Simulation summary

When aqueous Ge(GeH3)(SiH3)2-H (before any attack on the bond shown by the dash) is calculated with ωB97M-V/SMD//B3LYP-D4, the Ge–H(leaving group) Wiberg bond index is 0.96, the intrinsic atomic orbital partial charge on the central germanium atom is -0.08 e, the intrinsic atomic orbital (IAO) charge of the departing hydrogen is -0.06 e, the highest occupied orbital eigenvalue ε_H is -9.432 eV and the LUMO energy level (E_LUMO, potentially a diffuse state) is 1.057 eV.
When the reaction Ru(PhEt)(chd)* → Ru(PhEt)* + chd* on Ru(0001) precovered with 3.8 NH per nm² (1.59 nm² cell, PhEt: ethylbenzene, chd: 1,3-cyclohexadiene) is calculated with harmonic transition-state theory on r2SCAN+rVV10//rev-vdW-DF2 (remark: the same calculation in rev-vdW-DF2 missed its lab check on clean surfaces' barriers; the path may rise further; only an estimate, as no saddle converged; may be too fast, as any rise to the separated fragments isn't counted), the log10(k_1/s⁻¹), forward step, T = 200 °C is -7.5, the log10(k_1/s⁻¹), forward step, T = 300 °C is -4.1, the log10(k_1/s⁻¹), forward step, T = 400 °C is -1.8 and the common logarithm of the reaction probability per surface collision from the gas phase at 300 °C, layer blocking not included is -6.9.
When an O atom (bonded to C, and to 3 Ta of the surface) of intact adsorbed acetylacetone (enol) on clean Ta(110) (adsorption density 0.81 nm⁻²) is calculated with PBEsol ΔSCF on r2SCAN+rVV10 geometries (remark: not checked against measurements), the core-level O 1s binding-energy shift (relative to O bonded to C in gaseous Hacac, after adding the adsorbate-free surface's work function) is -0.28 eV.
When the reaction Si-H + H2 → Si-H + H2 of one molecule with one Si-H bond in Si52N56H16 supercell representing Si-rich amorphous SiN:H with 13 at% H (cleavage of one typical 1.48 Å bond between the attacked Si (bonded to 1 H, 3 N) and H (bonded to 1 Si)) is calculated with r2SCAN+rVV10 (remark: the glass is a bond-switching model; an exchange, so it measures only a rearrangement of the glass), the zero-point energy correction to the energy of reaction (from the gas-phase molecule and the empty glass, with the by-product released as free gas) is 0.00 eV.
We ran r²SCAN on an interstitial Pb impurity in hydrogenated silicon nitride dielectric (amorphous SiN:H, [H] = 20 at.%) (charge state +1, averaged over the lowest-energy site in each cell) (remark: the glass is a bond-switching model; the guest binds to a flaw of the glass in some cells) and found that its QTAIM charge of Pb is 0.82 e and its M_tot is 1 μB.
We ran scalar-relativistic Hartree-Fock on an isolated neutral Lu–Hg atom pair (head-on impact, CM-frame energies, lowest electronic state obtained) (remark: not checked against measurements) and found that its classical turning point at 1 eV is 2.515 Å, its classical turning point at 3 eV is 2.234 Å, its classical turning point at 10 eV is 1.886 Å, its classical turning point at 30 eV is 1.568 Å, its classical turning point at 100 eV is 1.257 Å and its classical turning point at 300 eV is 1.006 Å.
We ran harmonic transition-state theory on optB88-vdW//rev-vdW-DF2 on the reaction CoCl2* → CoCl* + Cl* on Si-terminated CoSi2(111) precovered with 9.0 Cl per nm² (1.12 nm² cell) (remark: the same calculation in rev-vdW-DF2 missed its lab check on clean surfaces' barriers; the surface itself rearranges; the layer rearranges into a higher form than its reference, and a lower one may exist; the saddle has no imaginary mode on a rigid slab; may include a further rebuilding of the surface; the saddle is mainly another motion than the bond's breaking) and found that its log10 of the reverse reaction rate per site in s⁻¹ at unit coverages and 300 °C is 4.7.
When the ligand transfer F* + AlCl3 → Cl* + AlFCl2, which hands Cl to a top Ga atom (originally bonded to 5 F) on fivefold site on the (01-12) surface of GaF3 (simulation cell with a 2.01 nm² cross-section parallel to the surface) is calculated with HSE06-D3(BJ)//r2SCAN+rVV10 (remark: not checked against measurements), the adsorption energy before reaction (negative if bound) is -2.33 eV.
When a Ga atom (bonded to 3 N at 1.85 to 1.89 Å; 4.6 Å from the defect's centre; 1.2 Å into the GaN from the interface) at an N vacancy with added 2 H (charge +3; 0.3 Å into the amorphous SiO2 from the interface) in a stack of SiO2-on-GaN heterostructure with (1-100) substrate orientation is calculated with HSE06 ΔSCF (remark: atoms' shifts narrowly missed their lab check; one small model of the interface; atoms move off their sites; the passivant doesn't stay bonded at the defect; a lower structure may be missing), the ΔE_B(Ga 2p) relative to the same atom in the defect-free system is 2.19 eV.
When the gas-phase formation of Ti(CH3)2Br2 and Al(CH3)2Br from Ti(CH3)Br3 and Al(CH3)3 via ligand exchange is calculated with transition-state theory with Eckart tunneling on ωB97M-V//ωB97X-D3(BJ) (remark: not checked against measurements; a lower saddle may exist; overstated, as the saddle lies below the reactants), the log₁₀[k_∞(100 °C)/(cm³ molec⁻¹ s⁻¹)] is -14.9, the log₁₀[k_∞(200 °C)/(cm³ molec⁻¹ s⁻¹)] is -15.0, the log₁₀[k_∞(300 °C)/(cm³ molec⁻¹ s⁻¹)] is -15.0 and the log₁₀[k_∞(400 °C)/(cm³ molec⁻¹ s⁻¹)] is -15.0.
We ran HSE06 on indium substituting for zinc paired with a zinc-site vacancy in B4 zinc oxide (net magnetization 2 μB (q = +1), 1 μB (q = 0)) (remark: such energies were too low in their lab check) and found that its E_em for electron capture at q = +1 (vertical, if radiative) is 1.35 eV and its vertical photoionization energy for hole emission from charge state +1 is 1.20 eV.
We ran r2SCAN+rVV10 on initially bare Rh(111), after adsorbing 1.3 I per nm² (0.75 nm² cell) (remark: its electronic state is in doubt; r2SCAN+rVV10's magnetism here may be an artefact) and found that its mean Bader charge before modification of surface Rh bonded to 1 I of the added atoms is -0.05 e, its mean Bader charge of surface Rh bonded to 1 added I, after modification is -0.02 e, its starting mean length of the surviving Rh–Rh back bonds at surface Rh to which 1 added I will be bonded is 2.668 Å and its post-modification average Rh–Rh back-bond distance (unbroken bonds) at surface Rh sites with 1 added I is 2.695 Å.
We ran HISS on an O vacancy with added H near the interface of amorphous SiO2 on amorphous InGaZnO4 (5.6 Å into the amorphous SiO2 from interface 2) (remark: one site in one model; the passivant doesn't stay bonded at the defect; not checked against measurements) and found that its passivation reaction energy referenced to H2 molecules, with the Fermi level at mid-gap of amorphous InGaZnO4 (negative = exothermic) is -0.21 eV.
We ran optB86b-vdW on r2SCAN geometries on Na impurity in vanadium nitride in P-6m2 (rich limits from the elemental reference phases or the onset of spontaneous vacancy formation, neglecting secondary compound phases) (remark: the same calculation in r2SCAN missed its lab check; a structure wasn't relaxed in its final electronic state; this route is in doubt) and found that its equilibrium E_a for V-vacancy-assisted diffusion from the ground-state site, V-rich is 6.75 eV and its activation energy for V-vacancy-mediated diffusion at equilibrium under N-rich conditions, referenced to the most stable site is 4.01 eV.
We ran HSE06 on r2SCAN geometries on a Zn atom (bonded to 4 O; 3.93 Å from the defect) at an O vacancy (charge +2; the missing O was bonded to 3 In; nearest metals In at 1.9 Å, In at 2.2 Å, In at 2.5 Å, In at 3.0 Å and In at 3.2 Å) in amorphous ternary oxide containing indium and zinc in a mole ratio of 2 to 1 (remark: such values missed their lab check; a learned potential made the glass) and found that its nuclear quadrupole coupling constant C_Q of ⁶⁷Zn is -13.1 MHz.
We ran harmonic transition-state theory on RPBE//rev-vdW-DF2 on Ir(acac)3(ads) + H(ads) → Ir(acac)2(ads) + Hacac(ads) on Ir(100) (Hacac: acetylacetone (enol), acac: acetylacetonate) (remark: only an estimate, as no saddle converged) and found that its log10 of the forward rate constant in site⁻¹ s⁻¹ at 200 °C and unit coverages is -10.0, its log10 of the forward rate constant in site⁻¹ s⁻¹ at 300 °C and unit coverages is -5.8, its log10 of the forward rate constant in site⁻¹ s⁻¹ at 400 °C and unit coverages is -2.9 and its log10 of the reverse reaction rate per site in s⁻¹ at unit coverages and 300 °C is -15.5.
When the reaction MoH2(Cp)* → MoH(Cp)* + H* on Mo(110) is calculated with harmonic transition-state theory on r2SCAN+rVV10//rev-vdW-DF2 (remark: the same calculation in rev-vdW-DF2 missed its lab check on barriers; an adsorbate's ring lies on the surface, and has nearly left its metal), the log10 of the reverse reaction rate per site in s⁻¹ at unit coverages and 300 °C is 8.6.
We ran r2SCAN+rVV10 on the reaction TiCl4 → TiCl3* + Cl* (dissociative adsorption) on monolayer MoS2, with one top S in 16 missing (1.40 nm² cell) (remark: this method missed its lab check on barriers; a spin crossing wasn't calculated; the saddle may be that of another motion) and found that its E_a from the adsorbed state is 0.85 eV, its saddle-point energy relative to the separated reactants is 0.37 eV and its max(E_j − E_i) over all states i and later states j of the reaction path is 0.85 eV.
When Ba-site co-substituted BaTiO3 perovskite (1 Bi + 1 Li, 8-f.u. cell) (stress-free P4mm structure, most stable ordering found, pseudocubic frame with a ≤ b ≤ c) is calculated with GGA-PBEsol (remark: the same calculation in PBEsol on the r2SCAN+rVV10 structure missed its lab check), the ε_∞ along a is 6.14, the ε^∞_bb is 6.14 and the cc component of the high-frequency dielectric tensor ε_∞ is 5.39.
We ran RPBE on rescaled rev-vdW-DF2 geometries on Hf substituted for one Si atom in the top plane of the Si-terminated C49-TiSi2(021) surface (a < c < b axis convention) (remark: the same calculation in rev-vdW-DF2 missed its lab check on pure metals; the real surface would probably be partly covered by its own adatoms; metastable, as the impurity lies lower away from the site) and found that its substitution energy of Hf for Si relative to bulk Hf and bulk Si is 0.91 eV and its ΔE_seg (this site minus the equivalent site at 5.4 Å depth) is -0.38 eV.
We ran r²SCAN on Ti interstitial in a-HfAl2O5 (charge state +4, averaged over the lowest-energy site in each cell) (remark: this method missed its lab check; a learned potential made the glass) and found that its NN distance around Ti is 1.79 Å.
We ran LAK on r2SCAN geometries on an O atom (bonded to 4 Zn; 3.82 Å from the defect) at interstitial H (charge -1; as a hydroxyl; nearest metals Zn at 2.3 Å, Zn at 2.5 Å, Zn at 2.5 Å, Zn at 2.5 Å and In at 2.8 Å) in amorphous ternary oxide containing indium and zinc in a mole ratio of 1 to 5 (remark: such values missed their lab check; a learned potential made the glass; it may ionize in a larger cell; metals trap two of the electrons, and in HSE06 such forms are almost never as stable as charge +1; includes a lasting rearrangement of the glass) and found that its ¹⁷O NMR quadrupolar coupling parameter C_Q is -1.91 MHz.
When the band of the rock of CH3 bonded to Si (mixed with the bend of OH bonded to two Al; the 2nd highest in wavenumber of 3 such; 2 modes per cell) at the reacting site after the step O-H* + O-SiMe2(NMe2)* → (O)2SiMe2* + HNMe2 (earlier: SiMe2(NMe2)2 binds at O-H and loses NMe2 as HNMe2) on hydroxylated α-Al2O3(0001), with 15.3 bridging OH per nm² (1.4 nm² cell) is calculated with rev-vdW-DF2 (remark: not checked against measurements; the product may have lower forms), the infrared intensity per cell for polarization perpendicular to the surface is 9.1 km/mol.
We ran HSE06 on r2SCAN+rVV10 geometries on polar orthorhombic (Pca21) ZrO2 with La on 6.25% of the cation sites and compensating vacancies on 1.56% of the O sites (film orientation (111), biaxial strain -1%, one Zr30La2O63 SQS, switching path: uniform, polar ↔ spacer layer swap) and found that its calculated bandgap energy (at the transition state) is 5.07 eV.
When a free-standing Hf0.5Zr0.5O2 slab (parent phase: polar orthorhombic Pca21, orientation: (111), cation layers: 6) (polarization along c, alternating Hf and Zr planes, 1×2 surface cell, 2 × (OH⁻ on +P, H⁺ on −P), 2 La on Hf sites and 1 O vacancy per 91 Å² cell, dopants in the surface cation layer on the +P side) is calculated with PBEsol on r2SCAN+rVV10 geometries (remark: not checked against measurements; includes a lasting rearrangement of the host; sensitive to the arrangement of H), the ΔE_vac(doped) − ΔE_vac(undoped) with ΔE_vac taken as positive minus negative polar face is -0.43 eV.
When a Si atom (bonded to 3 O at 1.63 to 1.68 Å and 1 N at 1.65 Å; bonded to the added N; 4.6 Å into the amorphous SiO2 from the electrode's outer plane) at N on O's site (4.4 Å into the amorphous SiO2 from the electrode's outer plane) in a stack of Ru(0001)/amorphous SiO2/Ru(0001) with an excess of 1.1 O atoms nm⁻² is calculated with PBEsol ΔSCF on r2SCAN geometries (remark: atoms' shifts narrowly missed their lab check; one small model of the interface; the oxide's binding energies are probably too high), the Fermi-level-referenced Si 2p binding energy (calibrated with one measured line) is 100.78 eV.
We ran r²SCAN on Mn impurity in titanium monosilicide in Pnma (rich limits from the elemental reference phases or the onset of spontaneous vacancy formation, neglecting secondary compound phases) (remark: not checked against measurements) and found that its equilibrium E_a for interstitial diffusion from the ground-state site, Ti-rich is 4.13 eV and its equilibrium E_a for interstitial diffusion from the ground-state site, Si-rich is 4.47 eV.
We ran ωB97M-V//r2SCAN+rVV10 on GaMe3 adsorbed on fluorinated bixbyite Y2O3(111), with 9.3 F per nm² (0.52 intact molecules per nm²) (remark: not checked against measurements; one of several forms of this termination) and found that its electronic adsorption energy ΔE_ads, exothermic negative is -1.49 eV.
We ran LC-ωPBE-D3(BJ)/SMD//B3LYP-D4 on rupture of the silicon–carbon bond of the low-k organosilicate model compound Si(OSiH3)(OH)2-CH3 by H3PO4 in an aqueous medium (3 additional explicit water molecules, 1 M etchant, direct pathway without adduct formation) (remark: this method missed its lab check; the change with temperature is unreliable; a lower path may exist) and found that its log10 k (Eyring, per bond, k in s⁻¹, 80 °C, 1 M etchant) is -15.4 and its log10 k (Eyring, per bond, k in s⁻¹, 160 °C, 1 M etchant) is -12.1.
When N on C's site next to a vacancy of C in C in Fd-3m (in the lowest form on its migration path) is calculated with GGA-PBEsol (remark: a rival form or path lies close; the same calculation in r2SCAN missed its lab check), the lowest eigenvalue of the elastic dipole tensor in charge state -1, with the Fermi level at the VBM (positive for lattice expansion) is -4.3 eV, the intermediate principal value of the elastic dipole tensor (positive = expansive) for charge state -1, Fermi level at the VBM is -4.3 eV and the largest principal value of the elastic dipole tensor in charge state -1 with the Fermi level at the VBM (positive for lattice expansion) is 7.4 eV.
We ran RPBE//rev-vdW-DF2 on the reaction SiH3N(C(CH3)(NCH(CH3)2))(CH(CH3)2)* → SiH2N(C(CH3)(NCH(CH3)2))(CH(CH3)2)* + H* on Cu(111) (remark: not checked against measurements; a lower, chelated state may have been missed) and found that its reaction energy with each species adsorbed separately is -0.76 eV.
When a free-standing (11-20) film of 9 cation layers cut from hexagonal (P-3m1) La2O3 (indexed on a 3.9 × 3.9 × 6.1 Å cell, bare) is calculated with HSE06 on r2SCAN+rVV10 geometries (remark: not checked against measurements; the k-mesh can miss a band edge), the bulk-referenced electron affinity (average of the two surfaces) is -0.41 eV.